Simulation summary

| Compound | Case | Functional | Remark | Smallest-magnitude principal value of the ²⁹Si hyperfine tensor [MHz] | ²⁹Si principal hyperfine coupling constant (intermediate in magnitude) [MHz] | Silicon-29 hyperfine interaction along the principal axis of strongest coupling [MHz] |
|---|---|---|---|---|---|---|
| diamond cubic elemental silicon | Y interstitial, charge +2, spin 1/2, about C3v symmetry, nucleus: Si with 4 Si at 2.35 to 2.36 Å, 6.11 Å from the atom with the most spin, mean of 6 alike | HSE06 | the isotropic part lacks core polarization | -8.23 | -8.60 | -9.76 |